Compound  Functional  Remark  Step-foot site energy referenced to the terrace [eV]
single W adatom at a close-packed step of Rh(100)  r2SCAN+rVV10  the adatom is metastable, as it's lower once it enters or rearranges the surface; the program warned about an electronic state; the slab's magnetism may be an artefact  -0.413
one Bi adatom at the A step of Ir(111), the step with a square microfacet  r2SCAN+rVV10  -  -1.041